Calculated properties

We ran HSE06 on a complex of Ge incorporated on the Zr sublattice and C incorporated on the O sublattice in monoclinic ZrO2 (P2_1/c, monoclinic) (charge +1, spin 1/2, on the O site with 4 Zr at a mean 2.21 Å, about C1 symmetry, nucleus: O with 3 Zr at 2.01 to 2.16 Å, 3.11 Å from the atom with the most spin) (remark: this charge is never the stable one; the sign means little, as η is near 1) and found that its CQ(¹⁷O) is 0.50 MHz and its EFG asymmetry parameter η is 0.90.